Simulation summary

ordered InAs₀.₂Sb₀.₈ [I-4m2] was studied in PBEsol, where its Voigt–Reuss–Hill shear modulus equals 21.30 GPa, its VRH-averaged elastic modulus E equals 55.17 GPa, its C11 equals 77.48 GPa, its C12 equals 22.12 GPa, its C13 equals 35.31 GPa and its C33 equals 63.20 GPa.
InSbSe2 [R-3m] was studied in PET-OMat-S (machine-learned potential), where its Voigt–Reuss–Hill shear modulus equals 17.07 GPa, its VRH-averaged elastic modulus E equals 45.31 GPa, its C11 equals 65.76 GPa, its C12 equals 26.89 GPa, its C13 equals 37.32 GPa and its C33 equals 58.89 GPa.
Ge₂ZrTiO₈ [Cmm2] was studied in PBEsol, where its Voigt–Reuss–Hill shear modulus equals 111.1 GPa, its VRH-averaged elastic modulus E equals 284.9 GPa, its Poisson's ratio from the Hill-averaged bulk and shear moduli equals 0.282, its longitudinal sound velocity v_l (polycrystalline) equals 8.207 km/s and its aggregate shear-wave velocity V_S equals 4.518 km/s.
Within CHGNet 0.3.0+D3(BJ) (machine-learned potential), SrV2O6 [C2/m] is found to have a Voigt–Reuss–Hill shear modulus of 26.15 GPa, a VRH-averaged elastic modulus E of 68.61 GPa, a Poisson's ratio from the Hill-averaged bulk and shear moduli of 0.312, a longitudinal sound velocity v_l (polycrystalline) of 4.891 km/s, an aggregate shear-wave velocity V_S of 2.558 km/s and a θ_D from the mean sound velocity of 360.7 K.
Within SevenNet-l3i5 (machine-learned potential), TaNbNi [Fmmm] is found to have a Voigt–Reuss–Hill shear modulus of 42.48 GPa, a VRH-averaged elastic modulus E of 119.4 GPa, a Poisson's ratio from the Hill-averaged bulk and shear moduli of 0.405, a longitudinal sound velocity v_l (polycrystalline) of 4.788 km/s, an aggregate shear-wave velocity V_S of 1.911 km/s and a θ_D from the mean sound velocity of 256.7 K.
Within PET-OMAD-S (machine-learned potential), RbAuS [Cmcm] is found to have a Voigt–Reuss–Hill shear modulus of 6.42 GPa, a VRH-averaged elastic modulus E of 16.82 GPa, a Poisson's ratio from the Hill-averaged bulk and shear moduli of 0.309, a longitudinal sound velocity v_l (polycrystalline) of 1.982 km/s, an aggregate shear-wave velocity V_S of 1.042 km/s and a θ_D from the mean sound velocity of 112.4 K.
Within SevenNet-0 (machine-learned potential), Al₃GaS₄Te₂ [Cm] is found to have a Voigt–Reuss–Hill shear modulus of 13.91 GPa, a VRH-averaged elastic modulus E of 35.49 GPa, a Poisson's ratio from the Hill-averaged bulk and shear moduli of 0.276, a longitudinal sound velocity v_l (polycrystalline) of 3.623 km/s, an aggregate shear-wave velocity V_S of 2.015 km/s and a θ_D from the mean sound velocity of 225.8 K.
Within SevenNet-l3i5 (machine-learned potential), K₂ZnGeO₄ [I-4] is found to have a Voigt–Reuss–Hill shear modulus of 23.27 GPa, a VRH-averaged elastic modulus E of 61.48 GPa, a C11 of 122.0 GPa, a C12 of 36.71 GPa, a C13 of 48.47 GPa and a C33 of 52.35 GPa.
Within PET-OMat-S+D3(BJ) (machine-learned potential), ordered InAs₀.₈₇₅Sb₀.₁₂₅ [P-4m2] is found to have a Voigt–Reuss–Hill shear modulus of 24.29 GPa, a VRH-averaged elastic modulus E of 62.96 GPa, a C11 of 89.75 GPa, a C12 of 23.80 GPa, a C13 of 40.96 GPa and a C33 of 71.64 GPa.
BaBiSbO₆ [P312] was studied in MACE-MPA-0 (machine-learned potential), where its Voigt–Reuss–Hill shear modulus equals 31.06 GPa, its VRH-averaged elastic modulus E equals 81.28 GPa, its C11 equals 159.9 GPa, its C12 equals 81.99 GPa, its C13 equals 32.85 GPa and its C33 equals 80.89 GPa.
Within SOGGA, MgTiF₆ (magnesium hexafluorotitanate) [Fm-3m] is found to have a Voigt–Reuss–Hill shear modulus of 41.92 GPa, a VRH-averaged elastic modulus E of 107.7 GPa, a C11 of 204.6 GPa, a C12 of 22.56 GPa and a C44 of 23.46 GPa.
AgAuS2 [C2/m] was studied in HSE06+D3(BJ), where its Voigt–Reuss–Hill shear modulus equals 16.43 GPa, its VRH-averaged elastic modulus E equals 44.05 GPa, its Poisson's ratio from the Hill-averaged bulk and shear moduli equals 0.341, its longitudinal sound velocity v_l (polycrystalline) equals 2.956 km/s, its aggregate shear-wave velocity V_S equals 1.454 km/s and its θ_D from the mean sound velocity equals 179.9 K.
Within PET-OMAD-S (machine-learned potential), Li₃Sb (lithium antimonide) [Immm] is found to have a Voigt–Reuss–Hill shear modulus of 22.66 GPa, a VRH-averaged elastic modulus E of 55.22 GPa, a Poisson's ratio from the Hill-averaged bulk and shear moduli of 0.219, a longitudinal sound velocity v_l (polycrystalline) of 4.257 km/s, an aggregate shear-wave velocity V_S of 2.554 km/s and a θ_D from the mean sound velocity of 326.9 K.
Within PBEsol, Y₂S₂Te [Immm] is found to have a Voigt–Reuss–Hill shear modulus of 23.21 GPa, a VRH-averaged elastic modulus E of 60.25 GPa, a Poisson's ratio from the Hill-averaged bulk and shear moduli of 0.298, a longitudinal sound velocity v_l (polycrystalline) of 4.374 km/s and an aggregate shear-wave velocity V_S of 2.348 km/s.
Ir2CuAl4 [R-3m] was studied in PET-OMAD-S (machine-learned potential), where its Voigt–Reuss–Hill shear modulus equals 51.93 GPa, its VRH-averaged elastic modulus E equals 140.3 GPa, its C11 equals 262.1 GPa, its C12 equals 126.3 GPa, its C13 equals 102.0 GPa and its C33 equals 236.0 GPa.
Within SevenNet-l3i5 (machine-learned potential), Ga₃Al₂N₄As [R3m] (remark: doubtful: it relaxed to a cell whose proportions differ from the given one's by over 8%) is found to have a Voigt–Reuss–Hill shear modulus of 48.89 GPa, a VRH-averaged elastic modulus E of 128.9 GPa, a C11 of 217.7 GPa, a C12 of 79.31 GPa, a C13 of 66.01 GPa and a C33 of 208.6 GPa.
Within SevenNet-l3i5 (machine-learned potential), Al₇P₄Sb₂As [P1] is found to have a Voigt–Reuss–Hill shear modulus of 32.01 GPa, a VRH-averaged elastic modulus E of 82.41 GPa, a max. Γ phonon freq. (computed cell) of 382.1 cm⁻¹, an E_mix (ref. Al₇P₄Sb₃ and Al₇P₄As₃, both R3) of 6.684 meV per atom, a Poisson's ratio from the Hill-averaged bulk and shear moduli of 0.287 and a Vickers hardness (empirical model) of 4.834 GPa.
Lu₃C [Immm] was studied in PET-OMat-S (machine-learned potential), where its Voigt–Reuss–Hill shear modulus equals 38.53 GPa, its VRH-averaged elastic modulus E equals 95.48 GPa, its Poisson's ratio from the Hill-averaged bulk and shear moduli equals 0.239, its longitudinal sound velocity v_l (polycrystalline) equals 3.414 km/s, its aggregate shear-wave velocity V_S equals 1.999 km/s and its θ_D from the mean sound velocity equals 231.7 K.
Ca₂SnTe₃ [P-3m1] was studied in PET-OMat-S (machine-learned potential), where its Voigt–Reuss–Hill shear modulus equals 23.03 GPa, its VRH-averaged elastic modulus E equals 57.32 GPa, its C11 equals 64.63 GPa, its C12 equals 18.74 GPa, its C13 equals 26.93 GPa and its C33 equals 62.09 GPa.
Ti₃Ge₂Si₄ [C222] was studied in SevenNet-l3i5 (machine-learned potential), where its Voigt–Reuss–Hill shear modulus equals 62.09 GPa, its VRH-averaged elastic modulus E equals 162.1 GPa, its Poisson's ratio from the Hill-averaged bulk and shear moduli equals 0.306, its longitudinal sound velocity v_l (polycrystalline) equals 6.651 km/s, its aggregate shear-wave velocity V_S equals 3.518 km/s and its θ_D from the mean sound velocity equals 477.4 K.
HfZrAuAg [P4mm] was studied in PET-MAD-S 1.6 (machine-learned potential), where its Voigt–Reuss–Hill shear modulus equals 54.11 GPa, its VRH-averaged elastic modulus E equals 140.5 GPa, its C11 equals 157.6 GPa, its C12 equals 103.0 GPa, its C13 equals 89.47 GPa and its C33 equals 164.8 GPa.
InGa₂AlSb₄ [Amm2] was studied in PET-OMat-S (machine-learned potential), where its Voigt–Reuss–Hill shear modulus equals 24.21 GPa, its VRH-averaged elastic modulus E equals 61.15 GPa, its Poisson's ratio from the Hill-averaged bulk and shear moduli equals 0.263, its Vickers hardness (empirical model) equals 3.656 GPa, its longitudinal sound velocity v_l (polycrystalline) equals 3.867 km/s and its aggregate shear-wave velocity V_S equals 2.193 km/s.
Sr₈RuIr₃ [Pm-3m] was studied in PET-OMat-S (machine-learned potential), where its Voigt–Reuss–Hill shear modulus equals 14.66 GPa, its VRH-averaged elastic modulus E equals 38.63 GPa, its max. Γ phonon freq. (computed cell) equals 152.1 cm⁻¹, its Poisson's ratio from the Hill-averaged bulk and shear moduli equals 0.318, its longitudinal sound velocity v_l (polycrystalline) equals 3.037 km/s and its aggregate shear-wave velocity V_S equals 1.570 km/s.
Within PBEsol, Hg4SSe2Te [R3m] is found to have a Voigt–Reuss–Hill shear modulus of 13.91 GPa, a VRH-averaged elastic modulus E of 38.16 GPa, a C11 of 72.85 GPa, a C12 of 39.64 GPa, a C13 of 35.28 GPa and a C33 of 80.85 GPa.